{"compound": "Rh4Ni2In2BC", "space_group": "I4/mmm, no. 139", "method": "TM", "density of states within about 0.4 eV of the Fermi level [states/eV per atom]": 0.432}
{"compound": "ScCu5", "space_group": "F-43m, no. 216", "method": "DFT-PBEsol", "density of states within about 0.4 eV of the Fermi level [states/eV per atom]": 0.515}